Calculated properties

orthorhombic Ag2CuSn (Pmm2, #25), +1% axial strain in the [001] direction by PBE -> D(E) averaged from about 0.2 eV below to about 0.2 eV above E_F 0.277 states/eV per atom